At the r2SCAN level, Ba<sub>3</sub>Lu<sub>4</sub>O<sub>9</sub> [R3] shows a single-axis rms displacement u<sub>rms</sub> (Ba, 298 K) of 0.123 angstrom, a single-axis rms displacement u<sub>rms</sub> (Lu, 298 K) of 0.066 angstrom and a single-axis rms displacement u<sub>rms</sub> (O, 298 K) of 0.100 angstrom. At the r2SCAN+rVV10 level, ZnBr2 [I41/acd] shows a single-axis rms displacement u<sub>rms</sub> (Zn, 0 K) of 0.053 angstrom and a single-axis rms displacement u<sub>rms</sub> (Br, 0 K) of 0.054 angstrom.